1. cyclo[CH2CH2CH2CH2CH] adsorbed on Co(0001): rev-vdW-DF2 shortest bond from adsorbate C to surface Co 2.13 Å, longest C-C bond length within the adsorbate 1.55 Å, C-H bond length within the adsorbate 1.16 Å